Calculated properties

TASK gives a near-interface O vacancy with 2 N substituting for 2 adjacent O in model 2 of a-SiO2 on a-InGaZnO4 (6.6 Å into the amorphous InGaZnO4 from interface 1) (remark: one site in one model; the defect moves or rebonds away from this site; an unsure charge correction; the same calculation in HSE06 missed its lab check) a (+3/+2) charge transition level above the VBM of amorphous InGaZnO4 of 1.11 eV.